SiMe3(OMe) adsorbed on bare α-Al2O3(0001), intact molecule, surface coverage 0.73 nm^-2 by r2SCAN+rVV10 (remark: at best metastable, as a reacted form is lower in r2SCAN+rVV10) => adsorbate net charge from Bader analysis 0.00 e, vacuum level shift upon adsorption -0.74 eV
wurtzite AlN with Zn on 4.17% of the cation sites and O on 4.17% of the anion sites, stress-free, one quasi-random Al46Zn2N46O2 cell by HSE06 (remark: this method missed its lab check) => computed band gap (counting any defect levels) 5.18 eV
near-interface trivalent carbon defect (C in place of a top-layer Si, bound to three C) in model 4 of the polar-face SiO2/4H-SiC stack, 0.9 Å into the 4H-SiC from interface 1, the Si face, (0001), of 4H-SiC against SiO2, total charge 0, reaction: C-H + H2O → C-OH + H2 by HISS (remark: one path at one site in one model; the products have a lower arrangement; not checked against measurements) => reverse barrier 2.16 eV, energy of the final state relative to the initial state 3.00 eV
a-InGaZnO4 obtained at a quenching rate of 3 K ps⁻¹, O atom (bonded to 2 In and 1 Ga; 2.90 Å from the defect) at interstitial H (charge -1; as H on metal; nearest metals In at 1.9 Å, Zn at 1.9 Å, Zn at 2.5 Å, In at 3.2 Å and In at 3.3 Å) by r2SCAN (remark: not checked against measurements; a learned potential made the glass; usually not the lowest form at this charge; includes a lasting rearrangement of the glass; without the cell's charged background, about 0.2 eV higher per unit of positive charge; with the core hole its sign may differ) => initial-state oxygen 1s core-electron binding energy minus its mean value in the film without defects 0.27 eV, O 1s BE shift (initial state only, same atom, defective minus pristine) -0.03 eV
a-Al2O3/ML-MoS2, Mo atom (bonded to 6 S at 2.39 Å; 3.1 Å into the monolayer MoS2 from the interface) in a stack by PBEsol ΔSCF on HSE06+D3(BJ) geometries (remark: atoms' shifts narrowly missed their lab check; one small model of the interface) => core-level Mo 3d binding-energy shift (relative to the mean line inside the monolayer MoS2) 0.01 eV, initial-state part of the Mo 3d shift (relative to the mean line inside the monolayer MoS2) 0.01 eV, final-state (screening) part of the Mo 3d shift (relative to the mean line inside the monolayer MoS2) 0.00 eV
monoclinic hafnia, C–In defect pair (C_O–In_Hf), charge state +3, 3-fold coordinated O site, C1 symmetry by HSE06 at r2SCAN's lattice (remark: the structure may be metastable in r2SCAN) => average C–O bond length over 3 bonds to the defect C 1.412 angstrom
LiAg2Al (space group Fm-3m), r2SCAN structure by LAK => Fermi velocity averaged over the Fermi surface 13.1 ×10⁵ m/s
HfN (space group Fm-3m), slip by 1/2[1-10] on (110) by RPBE on r2SCAN geometries (remark: not checked against measurements) => unstable stacking fault energy γ_usf with relaxation only normal to the slip plane 1153 mJ/m²
gas-phase reaction Pt(CH3)2(cod) → Pt(cyclo[CH2CH2CHCHCH2CHCHCH])(CH3) + CH4, cod: 1,5-cyclooctadiene by r2SCAN+rVV10//PBE0-D3(BJ) (remark: not checked against measurements) => enthalpy change for the reaction at 298 K 107.0 kJ/mol
oxygen vacancy in a Ti3AlC(001)/m-HfO2(001)/Ti3AlC(001) electrode stack, distance to the outermost electrode plane 7.5 Å, interface 2, in HfO2 (monoclinic), coordination 3 Hf, sheet density 7.5×10¹³ cm⁻² by HSE06 (remark: one site in one model; includes a false magnetism of the electrode) => q at EF of the electrode 0.00 e, number of electrons transferred from the defect to the electrode (Bader) 0.00, shortest distance between Hf atoms across the vacancy 3.30 angstrom
W (space group Im-3m), under a constant hydrostatic tension of 2 GPa, in tension along [111], other stresses relaxed, stress and strain counted from the hydrostatic state by r2SCAN => strain perpendicular to both the pulling direction and [1-10] at 30% axial extension -7.0 %
pristine platinum (111) surface, one impact of a neutral 4 eV Xe atom, θi = 45° from the normal, impact parameters b1 = 1.59 Å and b2 = 1.69 Å (both top-layer Pt), Ts = 0 K, at F_max on the projectile by r2SCAN molecular dynamics (remark: one trajectory, not a mean) => force F exerted on the projectile 5.4 eV/Å, separation between the projectile and its nearest Pt neighbour 2.36 angstrom, projectile depth d below the host's uppermost atom (d < 0 above it) -2.02 angstrom, E_kin,proj 2.13 eV
gas-phase reaction Ga(acnac)3 → Ga(acnac)2 + acnac, acnac: 4-methylamino-3-penten-2-onato by a collision-limit estimate on ωB97M(2)//PBE0-D3(BJ) (remark: not checked against measurements; the program warned about an electronic state) => upper-bound log10 k(p→∞) at 200 °C, with k in s⁻¹ -22.6, upper-bound log10 k(p→∞) at 300 °C, with k in s⁻¹ -14.8, upper-bound log10 k(p→∞) at 400 °C, with k in s⁻¹ -9.3
Al,Gd-codoped polar orthorhombic (Pca2_1) Hf0.5Zr0.5O2 with Al on 6.25% and Gd on 6.25% of the cation sites and compensating vacancies on 3.12% of the O sites, fully relaxed, one Hf14Zr14Al2Gd2O62 special quasirandom structure (SQS), single-domain, x_1 along the long axis and x_3 along P, with P referenced to fluorite by r2SCAN+rVV10 => clamped-ion elastic constant C33 433 GPa
SiCl on Ir(111) by rev-vdW-DF2 (remark: this method missed its lab check) => formation energy taking SiH4(g), HCl(g) and H2(g) as reference states -3.06 eV
gaseous SiH2(OSiMe3)⁺, singlet, cation of: dihydrido(trimethylsiloxo)silicon by ωB97X-D3(BJ) => charge of the central silicon atom in the Hirshfeld scheme 0.83 e, stockholder (Hirshfeld) charge on each H atom attached solely to the central Si 0.01 e, Hirshfeld charge on the trimethylsiloxo ligand 0.15 e
HfSiO4 (space group I41/amd), vacancy of Hf, net spin 0 μB at charge -2 and 1 μB at charge -3 by HSE06 (remark: one charge is never the lowest (negative U)) => generalised configuration coordinate offset ΔQ between the -2 and -3 charge states 6.16 amu^½ Å, ΔR_max between charge states -2 and -3 0.85 angstrom
a-InZnO (In:Zn = 1:3), Zn atom (bonded to 4 O; 3.71 Å from the defect) at interstitial H (charge -1; as a hydroxyl; nearest metals Zn at 2.2 Å, Zn at 2.4 Å, Zn at 2.4 Å, Zn at 2.4 Å and Zn at 2.4 Å) by LAK on r2SCAN geometries (remark: such values missed their lab check; a learned potential made the glass; it may ionize in a larger cell; metals trap two of the electrons, and in HSE06 such forms are almost never as stable as charge +1) => QCC C_Q for Zn-67 14.1 MHz
a free-standing (011) film of 4 cation layers cut from monoclinic (P21/c) Hf0.5Zr0.5O2, Hf and Zr in alternate planes, bare by HSE06 on r2SCAN+rVV10 geometries (remark: not checked against measurements) => surface energy γ (mean of both faces) 1.47 J m-2, ΔE vs. bulk monoclinic (P21/c) 864.9 meV per cation, absolute vacuum-level difference between the two surfaces 0.01 eV
gaseous AlH(CH3)2, 10 Pa partial pressure, N2 buffer gas at 100 Pa by unimolecular rate theory on ωB97M-V//PBE0-D3(BJ) (remark: this method missed its lab check on main-group rates; faster routes may be missing) => log₁₀ of the overall single-step unimolecular decomposition rate (s⁻¹) at 100 °C -31.8, log₁₀ of the overall single-step unimolecular decomposition rate (s⁻¹) at 200 °C -20.9, log₁₀ of the overall single-step unimolecular decomposition rate (s⁻¹) at 300 °C -14.0, log₁₀ of the overall single-step unimolecular decomposition rate (s⁻¹) at 400 °C -9.5, decomposition temperature at a total one-step unimolecular rate of 0.01 s⁻¹ 665 °C
the reaction Si3H8* → SiH3SiH2* + SiH3* on Si-terminated Mo3Si(110) by harmonic transition-state theory on RPBE//rev-vdW-DF2 (remark: an adsorbate has partly split; an earlier saddle may be higher; it probably has a faster way to split) => log10 of the reverse rate coefficient in s⁻¹ per surface site at 300 °C, for unit coverages of the reacting species 1.3
AlBr3 adsorbate on the clean (111) surface of copper, intact molecule, surface coverage 1.14 nm^-2 by r2SCAN+rVV10 => adsorbate net charge from Bader analysis -0.08 e, change in surface work function due to the adsorbate 0.28 eV
B4 zinc oxide, Sn incorporated on the Zn sublattice (Sn_Zn), charge +1, spin 1/2, about C3v symmetry, nucleus: Zn with 4 O at 1.94 to 2.05 Å, 3.29 Å from the atom with the most spin, mean of 3 alike by r2SCAN on HSE06 geometries (remark: probably depends on the cell's size; the isotropic part lacks core polarization) => ⁶⁷Zn isotropic hyperfine interaction A_iso 15.4 MHz, axial component (A∥ − A_iso)/2 of the ⁶⁷Zn hyperfine tensor 0.23 MHz
adsorbate-free hexagonal La2O3(0001), surface O atom (bonded to 4 La; 1.1 Å below the adsorbate-free surface's top heavy atom) beside reacted acetic acid (split into C2H3O2 (on La) and H (on O)), coverage 0.83 × 10¹⁴ cm⁻² by r2SCAN ΔSCF on r2SCAN+rVV10 geometries (remark: its lab check passed, but had no case like this; other products may be lower; a little less sure, as it converged slowly) => O 1s XPS binding energy referred to the vacuum level of the surface before adsorption and calibrated to a single measured peak 532.92 eV
reaction Ti(N(CH3)2)* → Ti(CH3NCH2)* + H* on Si/Ti-terminated C54-TiSi2(131) (axes a < b < c) by rev-vdW-DF2 (remark: the barrier may be too low, as DFT didn't follow the whole path) => TS C···H distance (bond cleavage) 1.53 angstrom, imaginary frequency of the transition state (magnitude, rigid slab) 1084 cm⁻¹, transition-state net Bader charge of the adsorbate 0.28 e, zero-point energy correction to the forward activation energy -0.14 eV
the reactant complex of the gas-phase ligand exchange NbCl5 + SiH3N(CH3)2 → Nb(N(CH3)2)Cl4 + SiH3Cl, singlet by ωB97X-D3(BJ) => silicon–chlorine distance for the bond that the reaction forms 3.11 angstrom, Mayer bond order (MBO) of the Si–Cl bond created during the reaction 0.08
clean molybdenum (110) surface, reaction InMe3 → InMe2* + Me* (dissociative adsorption), cell cross-section 1.12 nm² parallel to the surface by rev-vdW-DF2//r2SCAN+rVV10 (remark: not checked against measurements) => reaction energy relative to the separated reactants, product at the best site found -2.98 eV
NH3 binding to [Mo(H2O)6]³⁺ in water (giving [Mo(NH3)(H2O)5]³⁺ + H2O) by r2SCAN-D4/SMD//B3LYP-D4 with no outer waters (remark: the same calculation in ωB97M-V/SMD missed its lab check; the method's mean absolute error on like measurements is 8.8 log units) => common logarithm of the equilibrium binding constant at 25 °C 8.4
tetragonal (P42/nmc) ZrO2 with Lu on 3.12% of the cation sites and Ta on 3.12% of the cation sites, stress-free, one quasi-random Zr30LuTaO64 cell by HSE06 (remark: not checked against measurements) => pseudocubic short-axis length 5.076 angstrom, length of the middle pseudocubic axis 5.079 angstrom, long-axis lattice parameter of the pseudocubic cell 5.206 angstrom
SiC (silicon carbide) (space group F-43m), stretched along [100], otherwise unconstrained by HSE06 on r2SCAN geometries (remark: on a coarse k-mesh that may miss the band edges) => Eg at σ_max(r2SCAN) 0.14 eV
a-InZnO (In:Zn = 1:2), Zn atom (bonded to 4 O; 2.32 Å from the defect) at interstitial H (charge -1; as a hydroxyl; nearest metals Zn at 2.3 Å, Zn at 2.4 Å, Zn at 2.5 Å, In at 2.8 Å and Zn at 3.0 Å) by HSE06 on r2SCAN geometries (remark: such values missed their lab check; a learned potential made the glass; metals trap two of the electrons, and in HSE06 such forms are almost never as stable as charge +1) => QCC C_Q for Zn-67 -21.3 MHz
substitution step from [Sb(OH)3] + C6H6O2 to [Sb(C6H4O2)(OH)(H2O)] + H2O in water, ligand, in any protonation state: catecholate by PBE0-D3(BJ)/SMD//B3LYP-D4 with 12 explicit outer waters (remark: not checked against measurements, and ωB97M-V/SMD's mean absolute error on binding constants is 1.8 log units) => base-10 logarithm of the equilibrium constant at 25 °C 2.4